Computed values

HfP (Fm-3m), (001) surface, 10.5 Å film
functional: DFT (LDA)
electronic density of states near the Fermi level (within about 0.2 eV): 0.576 states/eV per atom

trigonal ZrTi₂N₃ (zirconium titanium nitride) (P-3m1), (10-10) facet, 5.3 Å thin film
functional: DFT-PBE
electronic density of states near the Fermi level (within about 0.2 eV): 0.530 states/eV per atom

Hf3S5Te (Cm), sheet, 2 layers
functional: DFT (LDA)
remark: doubtful
electronic density of states near the Fermi level (within about 0.2 eV): 0.122 states/eV per atom

NbSSe (R3m), sheet, 4 layers
functional: optB88-vdW
electronic density of states near the Fermi level (within about 0.2 eV): 0.903 states/eV per atom

rhombohedral In₂NSb (R3m), (11-20) facet, 5.8 Å thin film
functional: DFT-PBE
electronic density of states near the Fermi level (within about 0.2 eV): 0.213 states/eV per atom

NiAs-type CrTe (P63/mmc), (10-10) surface, 7.0 Å film
functional: DFT-PBE
electronic density of states near the Fermi level (within about 0.2 eV): 0.450 states/eV per atom
spin polarization near EF: 22.89 %
max. atomic spin moment ms: 3.713 μ_B

NaIn (Pm-3m), (110) surface, 13.4 Å film
functional: DFT-PBE
electronic density of states near the Fermi level (within about 0.2 eV): 0.526 states/eV per atom

anti-CdCl2-type diyttrium carbide
functional: DFT-r2SCAN
electronic density of states near the Fermi level (within about 0.2 eV): 0.769 states/eV per atom
mean Fermi speed: 2.369 10⁵ m/s

hR6-calcium disilicide, (11-20) facet, 7.8 Å thin film
functional: PBE+D3
electronic density of states near the Fermi level (within about 0.2 eV): 0.278 states/eV per atom

tetragonal WTiO₄ (tungsten titanium oxide) (I-4m2), (100) facet, 5.9 Å thin film
functional: DFT-PBE
electronic density of states near the Fermi level (within about 0.2 eV): 0.553 states/eV per atom

NaCl-type yttrium arsenide, (001) facet, 5.8 Å thin film
functional: DFT-PBE
remark: doubtful
electronic density of states near the Fermi level (within about 0.2 eV): 0.043 states/eV per atom

Ir2Pd3 (Immm), (001) surface, 13.6 Å film
functional: vdW-DF-cx
electronic density of states near the Fermi level (within about 0.2 eV): 1.474 states/eV per atom